DFT results

Q: What does r²SCAN give for triclinic Pa2CrO8 (space group No. 2)?
A: The calculated density is 6.48 g/cc, the signed distance to the hull of all other phases (positive above) is 5 meV/atom and the cohesion energy is 6.57 eV atom⁻¹.

Q: What does r²SCAN give for hexagonal Al2Ac (space group No. 191)?
A: The calculated density is 5.54 g/cc, the signed distance to the hull of all other phases (positive above) is -51 meV/atom, the cohesion energy is 4.04 eV atom⁻¹ and the electronic density of states at the Fermi level N(E_F) is 0.53 per eV per atom.

Task: estimate the r²SCAN+rVV10 result for BaThSb2 (space group R-3m).
Answer: calculated density 6.79 g/cc and cohesion energy 4.81 eV atom⁻¹

Q: What does PBEsol give for tetragonal ZrGaY4S4 (space group No. 87)?
A: The calculated density is 5.26 g/cc, the signed distance to the hull of all other phases (positive above) is 84 meV/atom and the electronic density of states at the Fermi level N(E_F) is 0.40 per eV per atom.

Task: estimate the r²SCAN+rVV10 result for tetragonal ScLa3S (space group No. 129).
Answer: calculated density 5.36 g/cc, signed distance to the hull of all other phases (positive above) 100 meV/atom, cohesion energy 4.88 eV atom⁻¹ and electronic density of states at the Fermi level N(E_F) 0.95 per eV per atom

Q: What does r²SCAN+rVV10 give for orthorhombic Rb3Mg3CH3Cl8 (space group No. 25)?
A: The calculated density is 2.81 g/cc, the signed distance to the hull of all other phases (positive above) is 39 meV/atom and the cohesion energy is 3.59 eV atom⁻¹.

Task: estimate the r²SCAN+rVV10 result for monoclinic MgLi2B4C4 (space group No. 11).
Answer: calculated density 2.28 g/cc, signed distance to the hull of all other phases (positive above) 20 meV/atom and cohesion energy 5.88 eV atom⁻¹

Q: What does r²SCAN+rVV10 give for Au2Sc3Ta2N4 (space group P-3m1) (no spin)?
A: The calculated density is 11.12 g/cc, the cohesion energy is 6.57 eV atom⁻¹ and the electronic density of states at the Fermi level N(E_F) is 0.367 per eV per atom.